First-principles data

| compound | symmetry | case | method | m_Li at the TS [Bohr magnetons] | relaxation volume at the saddle point [Å^3] | minimum Li-Al distance at the transition state [Å] | minimum Li-Ta distance at the transition state [Å] |
|---|---|---|---|---|---|---|---|
| hexagonal Ta2AlC | P6_3/mmc | vacancy-mediated migration of lithium, Al-site substitutional–vacancy pair, vacancy also on the Al site | r²SCAN | 0 | 2.3 | 2.46 | 2.64 |